Calculated properties

Task: estimate the HSE06 result for interstitial Ti in monoclinic HfO2 in P21/c (net spin 0 μB at charge +4 and 1 μB at charge +3) (remark: such energies were too low in their lab check).
Answer: vertical emission energy if radiative (electron capture at charge +4) 2.24 eV and vertical photoionization energy (electron release from charge +3) 4.92 eV